Simulation summary

Formula, Symmetry, Functional, Remark, Highest Γ-point phonon frequency [cm^-1]
Au2CuIn, "Fm-3m, no. 225", PET-MAD-S 1.6 (machine-learned potential), without LO-TO splitting, 136
ordered Zr0.5Hf0.5S1.75Se0.25, "Cm, no. 8", MACE-MPA-0 (machine-learned potential), without LO-TO splitting, 313
La2NiZn3, "Pmm2, no. 25", MACE-MPA-0 (machine-learned potential), without LO-TO splitting, 147
Ag2Sb2MnSe6, C2/m, DFT (PBEsol), without LO-TO splitting, 240
CdSbO2Cl, "C2/m, no. 12", DFT (PBEsol), without LO-TO splitting, 573
Mo2RhAl, "P4/mmm, no. 123", HSE06 hybrid DFT, without LO-TO splitting, 373
Co2Pd2Fe, I4mm, r2SCAN meta-GGA, doubtful: it relaxed to a cell whose proportions differ from the given one's by over 8%; without LO-TO splitting, 259
ordered Mg0.4Cd0.2Zn0.4Se, "I-4m2, no. 119", PET-OMat-S (machine-learned potential), without LO-TO splitting, 321